When Ba6BiSe2At3 in C2/m is calculated with r2SCAN+rVV10, the D(EF) with spin-orbit interaction is 0.44 per eV per atom.
When K2TaF8 in P-1 is calculated with r2SCAN, the E_coh (SOC) is 4.55 eV/atom.
When RbCeCoF6 in Imma is calculated with r2SCAN+U, the magnetic moment is 0.00 μB/atom.
When Y4PtZn3 in P4/mmm is calculated with r2SCAN (remark: metallic, and in good metals electrons carry most of the heat), the Pugh's ratio B/G is 1.97, the longitudinal acoustic velocity is 4.24 km s⁻¹, the transverse wave speed cT is 2.33 km s⁻¹, the vm is 2.60 km s⁻¹, the Debye temperature θD is 275 K and the minimum phonon thermal conductivity is 0.63 W/mK.
When Cu2FeSbO6 in P1 is calculated with r2SCAN+U, the pressure coefficient of the band gap dE_g/dP is -10.9 meV/GPa, the calculated band-gap deformation potential dE_g/d ln V is 1.89 eV, the calculated logarithmic volume derivative of the minimum direct bandgap is 1.67 eV, the slope of ln(magnetic moment) vs. ln(volume) is 0.07 and the bulk modulus of elasticity is 173 GPa.
We ran r2SCAN+rVV10 shifted to the HSE06 gap on Na2LaPrS4 in P2/m (remark: 4f levels left out) and found that its direct-transition absorption onset at α = 1 × 10⁴ cm⁻¹ is 3.62 eV, its calculated absorption threshold measured from the band-gap energy is 0.47 eV, its direct-transition absorption onset at α = 10 × 10⁴ cm⁻¹ is 3.71 eV, its linear absorption coefficient (direct transitions, 589 nm) is 0.00 per μm and its ideal PCE at 0.5 μm absorber thickness (direct transitions only) is 1.0 %.
When Rb3TlI4 in I4/mmm is calculated with r2SCAN+rVV10, the electron effective mass in the ab plane is 0.36 m₀ and the me* along c is 2.7 m₀.
We ran r2SCAN on Ca3Cu4Si2 in C2/m and found that its nearest-neighbour Cu–Si distance is 2.35 Å and its nearest-neighbour Ca–Cu distance is 2.93 Å.
When KAu3SeS in P3m1 is calculated with r2SCAN+rVV10, the formation energy is -0.42 eV/atom.
When YMg11In in C2/m is calculated with r2SCAN, the unscreened plasma energy of the conduction electrons is 4.43 eV, the lowest bare plasma energy over all polarisations is 3.89 eV, the lowest plasmon energy is 11.13 eV, the localised surface plasmon Q factor (−ε1/ε2) for 633 nm light is 1.1, the solar-weighted absorptance of an optically thick sample is 23 % and the visible light transmission (VLT) through a 10 nm film is 17 %.
When ScZr2In in P4/mmm is calculated with r2SCAN, the partial DOS of Sc 3d states at EF per eV and Sc atom is 0.82, the partial DOS of Zr 4d states at EF per eV and Zr atom is 1.10, the partial DOS of In 5s states at EF per eV and In atom is 0.006 and the partial DOS of In 5p states at EF per eV and In atom is 0.15.
When MgSc2HfO6 in R3 is calculated with r2SCAN, the shear modulus μ is 85.2 GPa, the tensile modulus is 220 GPa, the Poisson's ratio is 0.29, the crystallographic density Dx is 5.58 g/cm^3, the bulk modulus of elasticity is 173 GPa and the Ranganathan–Ostoja-Starzewski anisotropy index is 0.18.